Calculated properties

Calculations on MgHg2S3 (space group Cmc21) with r2SCAN+rVV10 yield an elastic stiffness constant C44 of 13.3 GPa, an elastic stiffness constant C55 of 12.5 GPa and an elastic stiffness constant C66 of 14.5 GPa.
With DFT (r2SCAN), we obtain for ScNiSb2 (space group P4/nmm) a worst-axis ρ_0λ of 29.9 ×10⁻¹⁶ Ω m².
With DFT (r2SCAN), we obtain for the V-Pd-Au compound VPdAu2 (space group P2_1/m, No. 11) a largest magnetic moment from the spin density integrated over an atomic sphere of 2.11 μB.
Calculations on C4H8MnN2O6 (space group C2/c, No. 15) with r2SCAN+U+rVV10 yield a theoretical VBM–CBM gap of 3.61 eV.
With DFT (r2SCAN), we obtain for the Sc-Rh-Zn compound Sc3RhZn2 (space group Cmmm, No. 65) a principal component of the electric field gradient at the rhodium site of -2.24 ×10²¹ V/m², an asymmetry parameter of the electric field gradient at Rh of 0.01, a principal component of the electric field gradient at the zinc site of -0.51 ×10²¹ V/m², an asymmetry parameter of the electric field gradient at Zn of 0.28, a magnitude of C_Q(Zn) of 1.51 MHz and a highest Zn NQR frequency of 0.446 MHz.
Calculations on nickel cobalt selenide (Ni2CoSe4) (space group Cm, No. 8) with DFT (r2SCAN) yield an average volume per atom of 16.8 Å³/atom.
With r2SCAN+U, we obtain for CaMnTi8P12O48 (space group R-3, No. 148) a d_NN(P–O) of 1.51 Å, a d_NN(Ti–O) of 1.86 Å, a d_NN(Mn–O) of 2.24 Å and a d_NN(Ca–O) of 2.43 Å.
Calculations on cerium zirconium tantalum nitride (CeZrTaN3) (space group P2_1/m, No. 11) with DFT (r2SCAN) yield a real part ε_1 of the complex permittivity for 633 nm light of 2.0 and an imaginary part of the dielectric function at 633 nm of 14.
With DFT (r2SCAN), we obtain for the Zr-Rh-Ga compound ZrRhGa (space group Pnma, No. 62) a mean atoms-in-molecules (AIM) charge on Zr of 1.62 e, a mean atoms-in-molecules (AIM) charge on Rh of -1.36 e and a mean atoms-in-molecules (AIM) charge on Ga of -0.26 e.
With r2SCAN+rVV10, we obtain for RbTlPaCl6 (space group P-31c) an average volume per atom of 34.6 Å³/atom.
Calculations on lead cadmium fluoride (Pb3CdF8) (space group Pm-3m, No. 221) with r2SCAN+SOC yield a SO split-off energy of 0.010 eV, a spin splitting ΔE_VB of 0.00 meV, a VB spin-splitting coefficient α of 0.00 eV Å, an energy separation of the spin-split conduction bands of 0.00 meV and a spin-splitting coefficient α_CB of 0.00 eV Å.
With hybrid DFT (HSE06), we obtain for C12H24INaO6 (space group R-3, No. 148) a theoretical VBM–CBM gap of 5.72 eV.
With DFT (r2SCAN), we obtain for the La-Pt-Zn-Ga compound La2Pt3Zn4Ga (space group P-4m2, No. 115) a bare conduction-electron plasma energy E_p of 4.46 eV, an unscreened plasma energy (minimum over polarisation directions) of 2.83 eV, an energy of the lowest plasmon mode of 13.19 eV, a plasmonic quality factor −ε_1/ε_2 at 633 nm of 0.47, a solar absorptance at zero transmittance of 37 % and a light transmittance τ_v of a 10 nm layer of 33 %.
With DFT (r2SCAN), we obtain for RbC2N3 (space group P2_1/c, No. 14) an E(VB) − E(VB−1) of 0.00 eV.
Calculations on the La-Mg-Zn compound LaMg10Zn2 (space group Fmmm, No. 69) with DFT (r2SCAN) yield a compression modulus of 45 GPa.
Calculations on Zr2Pt2In (space group P42/mnm) with DFT (r2SCAN) yield an ε″ (interband, 3 eV) of 16 and an ε″ (interband, 5 eV) of 11.